[r2SCAN+rVV10] wurtzite AlN co-doped with Ga (4.17% of cation sites) and Gd (4.17% of cation sites), cell relaxed to zero stress, single Al₄₄Ga₂Gd₂N₄₈ SQS, all units switched together via the layered hexagonal phase (remark: 4f levels left out): V/N_cation at the transition state = 20.26 Å³, c/a ratio at the transition state = 1.286, calculated band gap Eg (at the transition state) = 3.45 eV
[r2SCAN+rVV10] polar Pca2₁ Hf₀.₅Zr₀.₅O₂ with cation-site fractions of 6.25% Al and 3.12% W, σ = 0, Zr₁₅Hf₁₄Al₂WO₆₄ SQS (one configuration), homogeneous P reversal through Pbcm, O anions traversing the metal planes: V/N_cation at the transition state = 32.27 Å³, calculated band gap Eg (at the transition state) = 2.94 eV
[r2SCAN+rVV10] wurtzite AlN with Zn on 8.33% of the cation sites and Ti on 8.33% of the cation sites, (0001) film at -3% biaxial strain, one quasi-random Al40Zn4Ti4N48 cell, uniform polarization reversal through the layered hexagonal structure: V/N_cation at the transition state = 18.71 Å³, c/a ratio at the transition state = 1.533, calculated band gap Eg (at the transition state) = 1.60 eV
[r2SCAN+rVV10] wurtzite AlN co-doped with Ca (8.33% of cation sites) and Ti (8.33% of cation sites), (0001) film biaxially strained by +3%, one Al₄₀Ca₄Ti₄N₄₈ SQS, P reversal in 48 f.u., lowest path found, path unconstrained: V/N_cation at the transition state = 22.83 Å³, c/a ratio at the transition state = 1.500, calculated band gap Eg (at the transition state) = 1.93 eV